Relaxed structures from a DFT study of the ligand transfer F* + AlCl(CH3)2 → Cl* + AlF(CH3)2, which hands Cl to a top La atom (originally bonded to 9 F; already with 1 Cl in place of as many F) on LaF3(0001)

They can include metastable forms and reference structures, such as a clean host or a free molecule. Learned potentials proposed many of the starting structures, and made any amorphous part.

A slab (AlC2Cl2F80H6La27), relaxed in r2SCAN+rVV10 with the first 24 atoms held:
118
Lattice="12.3864 0 0 6.1932 10.727 0 0 0 27.5" pbc="T T F"
F 9.851 0.834 6.003
F 6.738 0.966 6.004
F 1.99 1.778 6.003
F 3.66 4.408 6.004
F 12.938 4.535 6
F 8.18 5.353 6.004
F 9.845 7.982 6
F 6.738 8.114 6.003
F 14.376 8.937 6
F 10.323 3.577 6.57
F 16.513 7.152 6.57
F 10.322 10.725 6.57
F 0 0 7.025
F 6.193 3.575 7.03
F 12.386 7.151 7.018
La 8.314 2.275 7.205
La 4.007 2.389 7.205
La 12.455 2.486 7.204
La 14.505 5.848 7.205
La 10.198 5.968 7.205
La 6.259 6.062 7.205
La 8.312 9.424 7.204
La 16.392 9.543 7.204
La 12.455 9.638 7.205
F 2.061 3.568 8.017
F 8.252 7.16 8.013
F 14.459 10.725 8.009
F 2.284 0.895 8.403
F 5.848 1.168 8.413
F 10.458 1.532 8.41
F 8.456 4.477 8.404
F 12.021 4.722 8.422
F 4.279 5.078 8.393
F 14.666 8.059 8.399
F 5.837 8.307 8.41
F 10.465 8.665 8.436
F 8.129 2.138 9.613
F 12.64 2.313 9.612
F 3.988 2.607 9.617
F 14.313 5.71 9.579
F 6.465 5.966 9.604
F 10.144 6.199 9.605
F 8.079 9.336 9.639
F 12.697 9.568 9.594
F 16.419 9.796 9.613
F 16.504 7.139 10.343
F 10.311 3.603 10.41
F 10.347 10.705 10.362
La 6.203 1.148 10.843
La 2.122 1.175 10.833
La 10.295 1.242 10.846
F 6.176 3.572 10.822
La 4.076 4.788 10.801
La 8.28 4.795 10.829
F 12.384 7.17 10.767
La 6.16 8.293 10.84
La 14.489 8.363 10.804
La 12.384 4.741 10.851
La 10.275 8.351 10.877
F 6.192 10.716 11.04
F 14.429 3.545 11.212
F 8.234 7.183 11.276
F 14.472 10.719 11.288
F 14.551 6.189 12.012
F 12.106 9.541 12.049
F 4.253 2.027 12.107
F 12.062 2.49 12.076
F 8.379 2.61 12.082
F 10.487 5.817 12.072
F 5.892 5.972 12.071
F 16.575 9.19 12.062
F 8.563 9.78 12.131
F 3.701 4.413 13.131
F 8.173 5.247 13.163
F 10.222 0.888 13.268
F 6.602 1.009 13.283
F 1.851 1.466 13.258
F 12.671 4.804 13.285
F 6.498 8.436 13.279
F 14.262 8.51 13.254
F 10.296 8.145 13.428
F 10.228 3.598 13.701
F 4.163 7.037 13.674
F 4.201 0.045 13.969
F 6.166 3.56 14.137
La 14.565 5.954 14.427
La 12.402 9.56 14.415
La 8.311 2.325 14.5
La 3.985 2.429 14.493
La 12.228 2.462 14.479
La 10.253 5.847 14.506
La 6.234 5.99 14.484
La 16.533 9.323 14.454
La 8.323 9.66 14.559
F 12.395 7.131 14.797
F 18.542 10.722 14.794
F 8.305 7.244 14.99
F 14.538 10.589 14.984
F 14.329 3.615 15.078
F 8.345 4.505 15.543
F 4.268 4.995 15.518
F 2.474 1.008 15.678
F 10.305 1.827 15.706
F 11.743 4.449 15.689
F 5.605 7.948 15.68
F 14.985 7.909 15.669
F 10.512 8.974 15.97
Cl 6.009 1.28 16.271
H 9.325 6.016 17.168
H 11.105 6.112 17.296
Cl 7.978 9.193 17.52
C 10.159 6.534 17.656
Al 10.077 8.496 17.662
H 10.103 6.193 18.696
H 12.231 9.322 18.786
H 11.026 10.603 18.769
C 11.161 9.527 18.897
H 10.907 9.29 19.935

A slab (AlC2Cl2F80H6La27), relaxed in r2SCAN+rVV10 with the first 24 atoms held:
118
Lattice="12.3864 0 0 6.1932 10.727 0 0 0 27.5" pbc="T T F"
F 9.851 0.834 6.003
F 6.738 0.966 6.004
F 1.99 1.778 6.003
F 3.66 4.408 6.004
F 12.938 4.535 6
F 8.18 5.353 6.004
F 9.845 7.982 6
F 6.738 8.114 6.003
F 14.376 8.937 6
F 10.323 3.577 6.57
F 16.513 7.152 6.57
F 10.322 10.725 6.57
F 0 0 7.025
F 6.193 3.575 7.03
F 12.386 7.151 7.018
La 8.314 2.275 7.205
La 4.007 2.389 7.205
La 12.455 2.486 7.204
La 14.505 5.848 7.205
La 10.198 5.968 7.205
La 6.259 6.062 7.205
La 8.312 9.424 7.204
La 16.392 9.543 7.204
La 12.455 9.638 7.205
F 2.061 3.568 8.016
F 8.253 7.16 8.012
F 14.459 10.725 8.007
F 2.283 0.894 8.404
F 5.847 1.169 8.413
F 10.46 1.531 8.411
F 8.455 4.475 8.405
F 12.02 4.723 8.423
F 4.28 5.078 8.394
F 14.664 8.057 8.4
F 5.837 8.309 8.411
F 10.466 8.664 8.437
F 8.132 2.134 9.614
F 12.641 2.317 9.611
F 3.984 2.607 9.617
F 14.316 5.707 9.579
F 6.468 5.972 9.605
F 10.139 6.198 9.608
F 8.083 9.331 9.64
F 12.698 9.572 9.595
F 16.414 9.794 9.613
F 16.504 7.138 10.348
F 10.31 3.604 10.415
F 10.347 10.705 10.367
La 6.205 1.148 10.844
La 2.121 1.176 10.833
La 10.294 1.241 10.846
F 6.176 3.572 10.808
La 4.075 4.785 10.801
La 8.278 4.796 10.83
F 12.384 7.17 10.753
La 6.161 8.291 10.84
La 14.488 8.363 10.803
La 12.385 4.741 10.851
La 10.274 8.35 10.876
F 6.192 10.715 11.029
F 14.429 3.545 11.213
F 8.235 7.183 11.281
F 14.473 10.718 11.289
F 14.543 6.191 12.014
F 4.259 2.032 12.108
F 12.062 2.483 12.075
F 8.373 2.612 12.082
F 10.496 5.823 12.076
F 5.894 5.964 12.072
F 16.579 9.192 12.062
F 12.106 9.534 12.051
F 8.557 9.784 12.133
F 3.695 4.413 13.133
F 8.177 5.251 13.164
F 10.216 0.888 13.268
F 6.607 1.004 13.283
F 1.856 1.474 13.258
F 12.677 4.793 13.285
F 6.5 8.428 13.281
F 14.266 8.516 13.253
F 10.286 8.148 13.431
F 10.229 3.598 13.698
F 4.162 7.035 13.673
F 4.203 0.046 13.967
F 6.167 3.56 14.13
La 14.564 5.951 14.428
La 12.405 9.561 14.416
La 8.313 2.324 14.499
La 3.985 2.429 14.494
La 12.23 2.464 14.477
La 10.251 5.847 14.506
La 6.234 5.99 14.485
La 16.532 9.322 14.451
La 8.327 9.656 14.559
F 12.394 7.13 14.79
F 18.544 10.721 14.783
F 8.303 7.241 14.999
F 14.539 10.589 14.99
F 14.331 3.614 15.088
F 8.345 4.502 15.544
F 4.272 4.994 15.518
F 2.476 1.003 15.678
F 10.309 1.827 15.704
F 11.744 4.451 15.688
F 14.981 7.908 15.667
F 5.602 7.95 15.681
F 10.518 8.973 15.968
Cl 6.009 1.283 16.27
H 9.333 6.014 17.168
H 11.113 6.106 17.298
Cl 7.988 9.19 17.525
C 10.167 6.531 17.656
Al 10.087 8.494 17.66
H 10.109 6.194 18.697
H 12.25 9.333 18.754
H 11.03 10.601 18.773
C 11.18 9.525 18.888
H 10.949 9.275 19.928

A slab (AlC2Cl2F80H6La27), relaxed in r2SCAN+rVV10 with the first 24 atoms held:
118
Lattice="12.3864 0 0 6.1932 10.727 0 0 0 27.5" pbc="T T F"
F 9.851 0.834 6.003
F 6.738 0.966 6.004
F 1.99 1.778 6.003
F 3.66 4.408 6.004
F 12.938 4.535 6
F 8.18 5.353 6.004
F 9.845 7.982 6
F 6.738 8.114 6.003
F 14.376 8.937 6
F 10.323 3.577 6.57
F 16.513 7.152 6.57
F 10.322 10.725 6.57
F 0 0 7.025
F 6.193 3.575 7.03
F 12.386 7.151 7.018
La 8.314 2.275 7.205
La 4.007 2.389 7.205
La 12.455 2.486 7.204
La 14.505 5.848 7.205
La 10.198 5.968 7.205
La 6.259 6.062 7.205
La 8.312 9.424 7.204
La 16.392 9.543 7.204
La 12.455 9.638 7.205
F 8.259 -0.001 8.041
F 2.068 3.575 8.042
F 8.254 7.151 8.031
F 2.297 0.922 8.422
F 5.849 1.115 8.416
F 10.432 1.531 8.405
F 8.501 4.498 8.41
F 12.029 4.698 8.405
F 4.249 5.108 8.397
F 14.675 8.084 8.386
F 5.853 8.275 8.398
F 10.437 8.671 8.392
F 8.036 2.241 9.613
F 12.627 2.285 9.6
F 4.121 2.654 9.606
F 14.239 5.809 9.584
F 6.452 5.864 9.611
F 10.249 6.217 9.61
F 8.074 9.336 9.62
F 12.607 9.424 9.62
F 16.493 9.792 9.597
F 4.125 0.023 10.313
F 4.13 7.153 10.291
F 10.328 3.557 10.362
La 10.318 1.213 10.833
La 12.37 4.734 10.835
La 4.131 4.807 10.813
La 8.305 4.75 10.847
La 6.157 8.311 10.819
La 14.487 8.318 10.801
La 10.318 8.396 10.812
La 2.098 1.204 10.864
La 6.156 1.185 10.866
F 12.366 7.147 11.019
F 6.22 10.708 11.043
F 6.198 3.593 11.109
F 14.435 10.713 11.139
F 2.086 3.586 11.157
F 8.257 7.161 11.254
F 14.763 6.044 12.024
F 4.054 2.066 12.089
F 8.538 2.461 12.093
F 12.238 2.582 12.072
F 10.292 5.604 12.065
F 5.894 6.163 12.056
F 16.455 9.218 12.064
F 8.635 9.72 12.086
F 12.047 9.799 12.119
F 13.873 8.157 13.118
F 10.752 0.81 13.152
F 12.568 5.08 13.233
F 6.279 1.672 13.304
F 4.237 4.494 13.257
F 7.96 4.851 13.28
F 10.407 8.031 13.271
F 6.445 8.565 13.251
F 1.794 1.197 13.365
F 10.317 3.458 13.731
F 16.439 7.258 13.705
F 4.222 0.085 13.992
F 14.443 10.701 14.131
La 14.484 6.069 14.429
La 8.414 9.529 14.44
La 12.273 2.329 14.507
La 4.19 2.421 14.524
La 8.251 2.452 14.52
La 10.32 5.767 14.462
La 6.028 6.086 14.45
La 12.345 9.403 14.503
La 16.567 9.544 14.495
F 14.425 3.572 14.663
F 8.244 7.125 14.824
F 6.164 3.734 15.029
F 12.325 7.056 15.098
F 6.313 10.657 15.068
F 10.171 1.359 15.538
F 14.702 8.349 15.511
F 11.87 4.386 15.634
F 4.028 5.51 15.632
F 8.85 4.422 15.724
F 5.642 8.057 15.695
F 10.287 8.861 15.708
F 2.547 0.878 15.875
Cl 6.278 0.929 16.294
H 12.653 3.013 17.248
H 12.07 1.325 17.307
Cl 3.7 3.047 17.48
Al 2.288 1.351 17.6
C 12.831 2.022 17.68
H 10.087 10.264 18.401
H 8.426 9.693 18.534
H 12.577 2.154 18.738
C 9.072 10.569 18.668
H 2.877 0.064 19.739

A slab (Cl2F79La27), relaxed in r2SCAN+rVV10 with the first 24 atoms held:
108
Lattice="12.3864 0 0 6.1932 10.727 0 0 0 27.5" pbc="T T F"
F 9.851 0.834 6.003
F 6.738 0.966 6.004
F 1.99 1.778 6.003
F 3.66 4.408 6.004
F 12.938 4.535 6
F 8.18 5.353 6.004
F 9.845 7.982 6
F 6.738 8.114 6.003
F 14.376 8.937 6
F 10.323 3.577 6.57
F 16.513 7.152 6.57
F 10.322 10.725 6.57
F 0 0 7.025
F 6.193 3.575 7.03
F 12.386 7.151 7.018
La 8.314 2.275 7.205
La 4.007 2.389 7.205
La 12.455 2.486 7.204
La 14.505 5.848 7.205
La 10.198 5.968 7.205
La 6.259 6.062 7.205
La 8.312 9.424 7.204
La 16.392 9.543 7.204
La 12.455 9.638 7.205
F 8.261 0.004 8.006
F 2.068 3.569 8.012
F 8.25 7.153 8.008
F 2.279 0.895 8.413
F 5.839 1.17 8.42
F 10.463 1.531 8.419
F 8.455 4.473 8.405
F 12.03 4.741 8.41
F 4.285 5.079 8.4
F 14.645 8.056 8.389
F 5.837 8.308 8.413
F 10.478 8.652 8.424
F 8.12 2.155 9.623
F 12.655 2.376 9.597
F 3.996 2.607 9.633
F 14.346 5.702 9.59
F 6.462 5.958 9.618
F 10.126 6.175 9.612
F 8.122 9.292 9.62
F 12.68 9.594 9.608
F 16.37 9.782 9.594
F 10.324 3.59 10.436
F 16.505 7.155 10.368
F 10.334 10.703 10.399
F 12.386 7.162 10.643
La 2.11 1.202 10.831
La 10.289 1.22 10.847
La 12.396 4.741 10.83
La 4.078 4.8 10.813
La 8.286 4.779 10.833
La 6.184 8.293 10.831
La 14.478 8.375 10.791
La 6.193 1.143 10.862
F 6.171 3.573 10.863
La 10.283 8.339 10.86
F 6.2 10.717 10.852
F 2.063 3.552 11.199
F 8.27 0.011 11.259
F 8.237 7.164 11.271
F 14.516 6.241 12.048
F 16.665 9.275 12.037
F 4.267 2.004 12.143
F 12.092 2.371 12.06
F 8.395 2.631 12.103
F 10.548 5.819 12.091
F 5.845 5.988 12.095
F 12.089 9.472 12.095
F 8.452 9.815 12.102
F 3.672 4.388 13.163
F 12.844 4.573 13.198
F 8.149 5.273 13.176
F 14.402 8.767 13.166
F 10.203 0.928 13.312
F 6.657 0.992 13.307
F 1.898 1.461 13.308
F 10.008 8.122 13.33
F 6.459 8.399 13.304
F 10.264 3.661 13.717
F 4.076 7.039 13.737
F 10.464 10.702 14.006
F 6.158 3.567 14.165
F 12.399 7.119 14.178
La 16.517 9.344 14.426
La 4 2.368 14.522
La 8.336 2.377 14.52
La 12.237 2.497 14.462
La 14.49 5.865 14.453
La 6.16 5.995 14.494
La 10.188 5.955 14.504
La 12.546 9.545 14.48
La 8.353 9.624 14.485
F 18.55 10.725 14.774
F 8.138 7.248 15.086
F 14.621 10.675 15.098
F 14.355 3.52 15.183
F 8.392 4.54 15.579
F 11.902 4.715 15.58
F 4.233 4.999 15.56
F 14.646 7.984 15.554
F 2.526 0.848 15.737
F 5.502 7.973 15.739
F 10.356 1.974 15.754
Cl 6.041 1.323 16.306
Cl 10.571 8.482 16.315

A slab (AlC2Cl2F80H6La27), relaxed in r2SCAN+rVV10 with the first 24 atoms held:
118
Lattice="12.3864 0 0 6.1932 10.727 0 0 0 27.5" pbc="T T F"
F 9.851 0.834 6.003
F 6.738 0.966 6.004
F 1.99 1.778 6.003
F 3.66 4.408 6.004
F 12.938 4.535 6
F 8.18 5.353 6.004
F 9.845 7.982 6
F 6.738 8.114 6.003
F 14.376 8.937 6
F 10.323 3.577 6.57
F 16.513 7.152 6.57
F 10.322 10.725 6.57
F 0 0 7.025
F 6.193 3.575 7.03
F 12.386 7.151 7.018
La 8.314 2.275 7.205
La 4.007 2.389 7.205
La 12.455 2.486 7.204
La 14.505 5.848 7.205
La 10.198 5.968 7.205
La 6.259 6.062 7.205
La 8.312 9.424 7.204
La 16.392 9.543 7.204
La 12.455 9.638 7.205
F 2.068 3.576 8.046
F 8.252 7.153 8.038
F 14.454 10.724 8.037
F 2.302 0.932 8.415
F 5.857 1.115 8.405
F 10.425 1.536 8.403
F 8.508 4.492 8.412
F 12.034 4.691 8.407
F 4.24 5.1 8.377
F 14.674 8.09 8.378
F 5.848 8.277 8.399
F 10.432 8.673 8.42
F 8.059 2.214 9.618
F 12.605 2.25 9.603
F 4.149 2.636 9.61
F 6.434 5.837 9.593
F 14.232 5.834 9.584
F 10.269 6.216 9.606
F 8.04 9.384 9.618
F 12.627 9.452 9.628
F 16.484 9.797 9.612
F 4.116 -0.001 10.309
F 4.131 7.15 10.266
F 10.333 3.583 10.387
La 6.15 1.173 10.843
La 10.31 1.235 10.837
La 4.139 4.808 10.782
La 8.299 4.764 10.85
La 12.376 4.751 10.834
La 6.15 8.329 10.818
La 14.492 8.309 10.788
La 2.083 1.167 10.861
La 10.301 8.378 10.861
F 12.371 7.171 11.018
F 2.091 3.569 11.074
F 6.208 3.572 11.077
F 6.188 10.712 11.091
F 8.235 7.171 11.184
F 14.436 10.704 11.197
F 14.772 6.012 12.038
F 5.932 6.214 12.032
F 4.028 1.99 12.112
F 8.556 2.477 12.095
F 12.239 2.614 12.084
F 10.227 5.716 12.079
F 16.45 9.145 12.077
F 8.627 9.66 12.105
F 12.009 9.81 12.126
F 4.488 4.437 13.124
F 13.916 8.202 13.127
F 10.67 0.819 13.175
F 12.484 5.299 13.169
F 1.68 1.05 13.328
F 6.296 1.575 13.313
F 7.923 4.808 13.26
F 6.396 8.582 13.288
F 10.443 8.109 13.428
F 10.372 3.536 13.742
F 16.412 7.13 13.755
F 4.142 0.087 14.145
F 14.435 3.614 14.14
F 14.486 10.702 14.249
La 6.049 6.019 14.423
La 12.309 2.3 14.506
La 4.207 2.492 14.482
La 8.304 2.459 14.509
La 10.367 5.802 14.509
La 14.395 6.038 14.451
La 16.558 9.445 14.475
La 12.391 9.501 14.468
La 8.294 9.581 14.539
F 8.265 7.122 14.71
F 6.225 3.71 15.06
F 12.324 7.16 15.141
F 6.18 10.61 15.082
F 3.93 5.075 15.522
F 14.73 8.294 15.544
F 10.225 1.545 15.595
F 12.167 4.445 15.562
F 8.854 4.424 15.695
F 5.552 7.909 15.704
F 10.484 8.984 15.993
Cl 6.246 1.003 16.324
Cl 2.265 1.441 16.319
F 8.162 8.935 16.885
H 9.275 5.997 17.237
H 11.02 6.328 17.357
Al 9.73 8.566 17.58
C 10.026 6.63 17.717
H 3.924 0.123 18.658
H 10.018 6.316 18.766
C 10.274 9.812 18.96
H 11.333 9.706 19.212
H 9.716 9.658 19.888

A slab (AlC2Cl2F80H6La27), relaxed in r2SCAN+rVV10 with the first 24 atoms held:
118
Lattice="12.3864 0 0 6.1932 10.727 0 0 0 27.5" pbc="T T F"
F 9.851 0.834 6.003
F 6.738 0.966 6.004
F 1.99 1.778 6.003
F 3.66 4.408 6.004
F 12.938 4.535 6
F 8.18 5.353 6.004
F 9.845 7.982 6
F 6.738 8.114 6.003
F 14.376 8.937 6
F 10.323 3.577 6.57
F 16.513 7.152 6.57
F 10.322 10.725 6.57
F 0 0 7.025
F 6.193 3.575 7.03
F 12.386 7.151 7.018
La 8.314 2.275 7.205
La 4.007 2.389 7.205
La 12.455 2.486 7.204
La 14.505 5.848 7.205
La 10.198 5.968 7.205
La 6.259 6.062 7.205
La 8.312 9.424 7.204
La 16.392 9.543 7.204
La 12.455 9.638 7.205
F 8.262 0.002 8.039
F 2.064 3.572 8.046
F 8.253 7.15 8.037
F 2.303 0.922 8.405
F 5.847 1.111 8.414
F 10.427 1.515 8.388
F 8.491 4.499 8.397
F 12.043 4.702 8.384
F 4.24 5.1 8.404
F 14.675 8.087 8.375
F 5.857 8.279 8.426
F 10.434 8.683 8.403
F 8.035 2.237 9.616
F 12.605 2.259 9.589
F 4.139 2.643 9.61
F 6.436 5.836 9.617
F 14.24 5.835 9.595
F 10.269 6.215 9.596
F 8.066 9.365 9.631
F 12.621 9.449 9.615
F 16.467 9.781 9.628
F 10.32 3.566 10.288
F 4.147 7.144 10.281
F 4.116 0.017 10.357
La 2.083 1.184 10.83
La 10.315 1.239 10.804
La 8.295 4.74 10.823
La 12.349 4.75 10.794
La 4.139 4.802 10.839
La 14.492 8.311 10.787
La 10.309 8.386 10.838
La 6.156 1.175 10.866
La 6.165 8.311 10.87
F 12.373 7.157 10.988
F 6.186 10.702 11.033
F 6.199 3.585 11.136
F 14.448 3.592 11.083
F 8.248 7.135 11.206
F 14.458 10.715 11.168
F 10.242 5.58 12.038
F 3.997 2.111 12.101
F 8.575 2.492 12.089
F 12.182 2.64 12.055
F 14.839 6.059 12.067
F 5.896 6.215 12.091
F 16.439 9.071 12.131
F 8.59 9.598 12.13
F 12.08 9.801 12.101
F 10.732 0.783 13.122
F 12.496 5.28 13.146
F 13.898 8.155 13.129
F 1.588 1.032 13.183
F 10.565 7.978 13.243
F 6.28 1.66 13.275
F 4.364 4.545 13.313
F 7.961 4.849 13.28
F 6.347 8.57 13.442
F 10.364 3.465 13.766
F 4.188 0.092 13.922
F 8.227 0.015 14.121
F 16.458 7.147 14.066
F 14.387 3.582 14.172
La 10.351 5.784 14.439
La 14.359 6.047 14.437
La 12.328 2.277 14.463
La 4.161 2.433 14.503
La 8.274 2.462 14.506
La 6.152 6.015 14.512
La 12.333 9.423 14.489
La 16.479 9.566 14.491
La 8.376 9.675 14.547
F 8.291 7.194 14.688
F 6.246 3.697 14.996
F 12.306 7.075 15.17
F 6.209 10.657 15.154
F 10.164 1.357 15.536
F 12.114 4.384 15.547
F 14.605 8.442 15.533
F 2.388 1.223 15.586
F 8.916 4.438 15.705
F 10.324 8.905 15.668
F 5.439 8.173 16.045
Cl 6.178 0.982 16.291
Cl 3.807 4.91 16.32
F 6.769 6.229 16.865
H 8.711 8.666 17.198
H 7.538 10.007 17.336
Al 6.274 7.744 17.583
C 7.787 8.996 17.684
H 4.118 6.96 18.708
H 8.077 9.141 18.73
C 4.973 7.571 19.009
H 16.97 8.544 19.326
H 5.399 7.104 19.902

A slab (Cl2F79La27), relaxed in r2SCAN+rVV10 with the first 24 atoms held:
108
Lattice="12.3864 0 0 6.1932 10.727 0 0 0 27.5" pbc="T T F"
F 9.851 0.834 6.003
F 6.738 0.966 6.004
F 1.99 1.778 6.003
F 3.66 4.408 6.004
F 12.938 4.535 6
F 8.18 5.353 6.004
F 9.845 7.982 6
F 6.738 8.114 6.003
F 14.376 8.937 6
F 10.323 3.577 6.57
F 16.513 7.152 6.57
F 10.322 10.725 6.57
F 0 0 7.025
F 6.193 3.575 7.03
F 12.386 7.151 7.018
La 8.314 2.275 7.205
La 4.007 2.389 7.205
La 12.455 2.486 7.204
La 14.505 5.848 7.205
La 10.198 5.968 7.205
La 6.259 6.062 7.205
La 8.312 9.424 7.204
La 16.392 9.543 7.204
La 12.455 9.638 7.205
F 2.067 3.576 8.044
F 8.255 7.154 8.038
F 14.453 10.724 8.038
F 2.298 0.928 8.414
F 5.855 1.115 8.413
F 10.43 1.527 8.401
F 8.5 4.493 8.411
F 12.037 4.695 8.401
F 4.244 5.102 8.378
F 14.671 8.089 8.391
F 5.851 8.28 8.4
F 10.438 8.678 8.4
F 8.058 2.213 9.621
F 12.612 2.262 9.604
F 4.129 2.64 9.605
F 6.439 5.849 9.593
F 14.243 5.819 9.588
F 10.268 6.217 9.597
F 8.055 9.373 9.621
F 12.618 9.446 9.637
F 16.485 9.795 9.617
F 4.121 0.011 10.314
F 4.132 7.153 10.279
F 10.329 3.568 10.353
La 10.311 1.229 10.837
La 12.37 4.737 10.825
La 4.134 4.808 10.784
La 8.297 4.753 10.843
La 6.158 8.32 10.823
La 14.489 8.309 10.814
La 10.318 8.386 10.826
La 2.089 1.18 10.857
La 6.155 1.173 10.861
F 12.373 7.156 11.008
F 2.085 3.574 11.103
F 6.206 3.577 11.066
F 6.196 10.709 11.087
F 8.255 7.163 11.198
F 14.441 10.706 11.203
F 14.784 6.026 12.048
F 5.94 6.194 12.028
F 4.033 2.028 12.101
F 8.559 2.488 12.102
F 12.226 2.601 12.085
F 10.248 5.632 12.05
F 16.451 9.141 12.093
F 8.633 9.664 12.101
F 12.024 9.816 12.144
F 4.474 4.454 13.137
F 10.655 0.806 13.178
F 12.498 5.276 13.169
F 13.882 8.188 13.159
F 1.693 1.062 13.313
F 6.307 1.657 13.306
F 7.968 4.842 13.291
F 10.445 8.034 13.291
F 6.417 8.534 13.283
F 10.368 3.493 13.749
F 16.413 7.146 13.773
F 4.169 0.127 14.04
F 14.435 3.599 14.213
F 14.439 10.687 14.291
La 6.049 6.041 14.422
La 12.311 2.273 14.506
La 4.223 2.504 14.484
La 8.309 2.451 14.528
La 10.349 5.784 14.457
La 14.397 6.039 14.457
La 12.296 9.446 14.523
La 16.538 9.456 14.494
La 8.374 9.566 14.483
F 8.246 7.125 14.799
F 6.253 3.734 15.073
F 6.209 10.572 15.063
F 12.295 7.111 15.164
F 3.942 5.089 15.535
F 10.227 1.477 15.601
F 12.119 4.407 15.562
F 14.739 8.255 15.573
F 8.934 4.428 15.742
F 5.578 7.934 15.73
F 10.253 8.888 15.727
Cl 6.188 1.011 16.319
Cl 2.295 1.318 16.311
